{"compound": "rhombohedral Na₃ZnIn₃Cl₈", "space_group": "R-3m", "method": "r²SCAN+rVV10", "effective mass of electrons [m0]": 0.65}
{"compound": "monoclinic Cs₂Rb₂P₂O₇", "space_group": "C2/m", "method": "r2SCAN", "formation energy from the elements [eV per atom]": -2.41}
{"compound": "rhombohedral Sr₃BiO₆", "space_group": "R-3", "method": "r2SCAN", "computed width of the forbidden gap in the insulating spin sub-band [eV]": 3.17}
{"compound": "Sc4PdAu3", "space_group": "Pmmm", "method": "r2SCAN", "wavelength of the dip in R(λ) [nm]": 490, "R at the reflectance dip [%]": 22}
{"compound": "trigonal HfTaMn₄", "space_group": "P-3m1", "method": "r2SCAN", "electron occupation of the 5d subshell per hafnium atom": 3.2, "Hf 5d-band center vs. E_F (occupied states) [eV]": -2.06, "electron occupation of the 5d subshell per tantalum atom": 4.1, "Ta 5d-band center vs. E_F (occupied states) [eV]": -2.09, "electron occupation of the 3d subshell per manganese atom": 5.7, "Mn 3d-band center vs. E_F (occupied states) [eV]": -2.77}
{"compound": "cubic CaAl₇", "space_group": "Fm-3m", "method": "r2SCAN", "unscreened Drude plasma frequency ħω_p [eV]": 7.45, "position of the lowest plasmon resonance [eV]": 14.83, "plasmonic FOM (−Re ε/Im ε) at 633 nm": 1.1, "solar absorptance α_s (opaque) [%]": 18, "luminous transmittance of a 10 nm thick film [%]": 10, "mean ε2 over 800–2500 nm (interband only, no Drude term)": 64}
{"compound": "monoclinic Tl₃Bi₂PuS₆", "space_group": "C2/m", "method": "r²SCAN+rVV10", "electron effective mass m_e* at 6° to [10−1] [m0]": 0.19, "b-axis electron effective mass [m0]": 0.59, "electron effective mass m_e* at 11° to [101] [m0]": 0.76}
{"compound": "KNa2Cl3", "space_group": "P-3m1", "method": "r2SCAN", "electron DOS effective mass [m0]": 0.43, "conduction band effective density of states N_c at 300 K [cm^-3]": 7e+18, "energy offset of the second conduction band from the first [eV]": 1.49, "effective mass of a hole (m*_h) [m0]": 4.4, "m*_DOS,h [m0]": 5.1, "VB effective density of states at 300 K [cm^-3]": 2.9e+20}
{"compound": "Au2ZnGa8", "space_group": "C2/m", "method": "r2SCAN", "electron occupation of the 5d subshell per gold atom": 9.6, "Au 5d-band center vs. E_F (occupied states) [eV]": -5.29, "electron occupation of the 3d subshell per zinc atom": 9.9, "Zn 3d-band center vs. E_F (occupied states) [eV]": -7.96, "electron occupation of the 4s subshell per gallium atom": 1.2, "Ga 4s-band center vs. E_F (occupied states) [eV]": -6.00}
{"compound": "orthorhombic Ti₃Mn₄Si₄", "space_group": "Immm", "method": "r2SCAN", "volume scaling exponent of the magnetic moment": 1.82, "K [GPa]": 140}
{"compound": "triclinic P₂N₇H₁₂Br", "space_group": "P-1", "method": "r²SCAN+rVV10", "elastic stiffness C45 [GPa]": 1.1, "elastic stiffness C46 [GPa]": 1.1, "elastic stiffness C56 [GPa]": -1.7}
{"compound": "orthorhombic K₂Ba₃Br₈", "space_group": "Cmmm", "method": "r²SCAN+rVV10", "hole eff. mass (b direction) [m0]": 0.80, "m*_h,∥c [m0]": 3.0, "m_h* along a [m0]": 3.9}
{"compound": "orthorhombic BaSrCdSb₂", "space_group": "Cmc2₁", "method": "r²SCAN+rVV10", "m*_h,∥c [m0]": 0.27, "m_h* along a [m0]": 0.46, "hole eff. mass (b direction) [m0]": 0.97}
{"compound": "YHf2Zn6", "space_group": "P6/mmm", "method": "r2SCAN", "⟨q_Bader⟩(Y) [e]": 1.56, "⟨q_Bader⟩(Hf) [e]": 1.36, "⟨q_Bader⟩(Zn) [e]": -0.71}
{"compound": "monoclinic KTlGe₂Cl₆", "space_group": "C2/c", "method": "r²SCAN+rVV10", "computed VBM–CBM gap [eV]": 3.43}
{"compound": "orthorhombic RhIr₅", "space_group": "Cmmm", "method": "r2SCAN", "electron occupation of the 4d subshell per rhodium atom": 8.2, "Rh 4d-band center vs. E_F (occupied states) [eV]": -3.45, "electron occupation of the 5d subshell per iridium atom": 7.8, "Ir 5d-band center vs. E_F (occupied states) [eV]": -3.95}